Calculated properties

| formula | space group | experimental value | theory | result |
|---|---|---|---|---|
| double perovskite Ca₂MnReO₆ | - | - | r2SCAN meta-GGA | theoretical density 5.93 g cm⁻³; decomposition energy ΔEd (compound minus competing phases) 5 meV atom⁻¹; atomization energy per atom 5.71 eV atom⁻¹ |
| Ge5 Ru3 Y2 | #72 | - | r2SCAN meta-GGA | theoretical density 8.00 g cm⁻³; decomposition energy ΔEd (compound minus competing phases) -37 meV atom⁻¹; atomization energy per atom 5.33 eV atom⁻¹; N(EF) 0.15 per eV per atom |
| Ag2 Cd1 Ge1 S4 | #31 | density = 4.8334 g/cm³ (orthorhombic, Pmn2_1, X-ray density) | r2SCAN meta-GGA | theoretical density 4.77 g cm⁻³; decomposition energy ΔEd (compound minus competing phases) -10 meV atom⁻¹; atomization energy per atom 3.24 eV atom⁻¹ |
| Sc5GeTe5 | C2/m | - | r2SCAN+rVV10 | theoretical density 5.39 g cm⁻³; decomposition energy ΔEd (compound minus competing phases) 17 meV atom⁻¹; atomization energy per atom 4.78 eV atom⁻¹; N(EF) 0.27 per eV per atom |